Q: What does DFT (PBEsol) give for a sheet of Hf4SeS7 (remark: doubtful: the cell and its end members may not have kept one structure)?
A: The energy of mixing from HfSe2 and HfS2 as such sheets is -0.126 meV/atom.